amorphous SiO2 with 4.1 OH per nm², reaction O-Si(nPr)(OMe)2* + H2O → O-Si(nPr)(OH)(OMe)* + MeOH (co-reactant's ligand exchange; following O-H* + Si(nPr)(OMe)3 → O-Si(nPr)(OMe)2* + MeOH; the grafted Si is bonded to one O of the surface), 1.45 nm² cell
functional: r2SCAN+rVV10
remark: one patch of a glass that a learned potential made
Si-O internuclear distance across the new bond in the optimized product structure: 1.65 Å
H-O internuclear distance across the new bond in the optimized product structure: 0.98 Å

H-terminated Si(111) (one H per surface Si atom), etch step (*Si)3Si(NH2) + H2O(g) → (*Si)2Si(NH2)(OH) + *SiH (H2O breaking the Si-Si back bond), cell area 1.15 nm²
functional: r2SCAN+rVV10
Si–O distance of the newly created bond at the product geometry: 1.67 Å
Si–H distance of the newly created bond at the product geometry: 1.49 Å